{"compound": "Nd2SbO2", "space_group": "I4/mmm, #139", "method": "SevenNet-l3i5 (machine-learned potential)", "ΔEf [eV per atom]": -2.6}
{"compound": "cubic double perovskite Sr2AlTaO6", "system": "neutral strontium vacancy, 40-atom cell, from the pure elements", "method": "vdW-DF-cx", "remark": "doubtful: it includes the strain energy of another functional's geometry", "E_form [eV]": 9.3}
{"compound": "ordered Ta0.5Nb0.5C", "space_group": "R-3m, #166", "system": "vanadium atom occupying a tantalum lattice site, 1 in 7", "method": "r2SCAN meta-GGA", "substitution energy [eV]": 0.5}
{"compound": "MoP", "system": "(10-10) thin film, about 14 Å thick", "method": "DFT (PBE)", "work function Φ [eV]": 4.8}
{"compound": "wurtzite CdSe", "system": "(11-20) slab, 4.3 Å film", "method": "DFT (PBEsol)", "ionization energy [eV]": 5.9, "experiment": "CdSe (wurtzite, P63mc): ionisation energy 6.62 eV (photothreshold)"}
{"compound": "TiPtSe4", "space_group": "P-3m1, #164", "system": "scandium atom occupying a titanium lattice site, 1 in 4", "method": "PBE+D3(BJ)", "density of states within about 0.4 eV of the Fermi energy [states/eV per atom]": 0.235}
{"compound": "Li3GdAg4", "space_group": "Im-3m, #229", "method": "WC", "net magnetization [μ_B/atom]": 0.9}
{"compound": "HgTe", "space_group": "F-43m, #216", "system": "(110) slab, 13.8 Å film", "method": "DFT (PBEsol)", "γ_surf [J/m²]": 0.2}
{"compound": "Hf3C2N", "space_group": "I4/mmm, #139", "system": "(110) slab, 9.1 Å film", "method": "PET-OMat-S (machine-learned potential)", "γ_surf [J/m²]": 1.5}
{"compound": "ordered In0.2Ga0.6Al0.2As", "space_group": "Cm, #8", "system": "neutral gallium vacancy (site 3 of 3), 30-atom cell", "method": "r2SCAN meta-GGA", "remark": "doubtful: the moment doesn't fit the electron count, so bands are partly filled on this k-mesh", "net μ_spin per cell [μB]": 1.578, "max. atomic spin moment ms [μB]": 0.186}
{"compound": "TaTi2Se6", "space_group": "C2/m, #12", "method": "optB86b-vdW", "density of states within about 0.2 eV of the Fermi energy [states/eV per atom]": 0.462}
{"compound": "Bi2Sb2SeTe5", "space_group": "C2/m", "method": "r2SCAN+D3(BJ)", "reciprocal of the direction-averaged inverse hole effective mass [mₑ]": 0.139}
{"compound": "Ga4P2SbAs", "space_group": "I-4", "method": "DFT (PBEsol)", "incompressibility [GPa]": 71}
{"compound": "D019 Mg0.25Cd0.75", "space_group": "P63/mmc, #194", "system": "(0001) slab, 5.0 Å film", "method": "DFT-LDA", "density of states within about 0.2 eV of the Fermi energy [states/eV per atom]": 0.329}
{"compound": "B2NP", "space_group": "P3m1, #156", "system": "(11-20) slab, 4.3 Å film", "method": "HSE06@PBE", "ionization energy [eV]": 5.9}
{"compound": "4H-Ge", "system": "(0001) slab, 6.6 Å film, hydrogen-capped", "method": "DFT-LDA", "ionization energy [eV]": 4.7}